1. surface of amorphous InGaZnO4, initially clean, on which O atoms at an areal density of 6.0 nm⁻² have each been replaced with 2 Br, 1.16 nm² cell: r2SCAN+rVV10 (remark: a rebuilt layer, which a real surface needn't reach; one patch of a glass that a learned potential made) shift of the vacuum level from the unmodified surface (against the potential deep in the slab) 0.63 eV
2. AlN(10-10), with one F on each top Al and one H on each top N, after replacing 2.2 N per nm² by 3 F each, 0.93 nm² cell: HSE06//r2SCAN+rVV10 (remark: a rebuilt layer, which a real surface needn't reach) shift of the vacuum level from the unmodified surface (against the potential deep in the slab) -0.08 eV
3. Si0.5Ge0.5(100)-(2×1), with one Cl on each dimer atom, after adsorbing 1.6 O per nm², 1.23 nm² cell: HSE06//r2SCAN+rVV10 (remark: a rebuilt layer, which a real surface needn't reach; one random arrangement of the alloy; r2SCAN+rVV10 missed its lab check on level shifts) shift of the vacuum level from the unmodified surface (against the potential deep in the slab) 0.04 eV
4. initially bare α-Al2O3(0001), after adsorbing 2.9 HF per nm², 1.37 nm² cell: rev-vdW-DF2//r2SCAN+rVV10 shift of the vacuum level from the unmodified surface (against the potential deep in the slab) 2.12 eV
5. hydroxylated monoclinic HfO2(-111), with 2.3 terminal OH and 2.3 bridging OH per nm², after adsorbing 0.8 HCl per nm², 1.31 nm² cell: rev-vdW-DF2//r2SCAN+rVV10 shift of the vacuum level from the unmodified surface (against the potential deep in the slab) 0.23 eV
6. initially bare bixbyite In2O3(111), after replacing 1.7 O per nm² by S, 1.78 nm² cell: r2SCAN+rVV10 shift of the vacuum level from the unmodified surface (against the potential deep in the slab) 0.31 eV
7. fluorinated wurtzite-type ZnO(0001) terminated by 5.6 bridge-bonded F per nm², following 1:2 O-to-F exchange of 3.7 O per nm², 1.08 nm² cell: rev-vdW-DF2//r2SCAN+rVV10 (remark: the polar slab has an unscreened field) shift of the vacuum level from the unmodified surface (against the potential deep in the slab) 0.58 eV
8. reconstructed bare β-Si3N4(0001) after substitution of Cl for N (1.3 N sites per nm², 3 Cl per site), 1.50 nm² cell: rev-vdW-DF2//r2SCAN+rVV10 (remark: a rebuilt layer, which a real surface needn't reach) shift of the vacuum level from the unmodified surface (against the potential deep in the slab) 0.25 eV
9. rearranged form of α-cristobalite SiO2(101) with NH2, after replacing 0.6 NH2 per nm² by Cl, 1.63 nm² cell: HSE06//r2SCAN+rVV10 (remark: the surface is metastable, as it has a lower form) shift of the vacuum level from the unmodified surface (against the potential deep in the slab) 0.28 eV
10. 1L-MoS2 after S → O exchange of 2.9 S per nm², 1.40 nm² cell: RPBE//r2SCAN+rVV10 shift of the vacuum level from the unmodified surface (against the potential deep in the slab) 0.28 eV
11. reconstructed bare β-Ga2O3(010) after substitution of F for O (2.9 O sites per nm², 2 F per site), 1.37 nm² cell: HSE06//r2SCAN+rVV10 (remark: a rebuilt layer, which a real surface needn't reach) shift of the vacuum level from the unmodified surface (against the potential deep in the slab) -0.95 eV
12. F adsorbed on clean Ge(100)-p(2×2) with tilted dimers, 6.3 atoms/nm², 1.28 nm² cell: rev-vdW-DF2//r2SCAN+rVV10 (remark: r2SCAN+rVV10 missed its lab check on level shifts) shift of the vacuum level from the unmodified surface (against the potential deep in the slab) 2.24 eV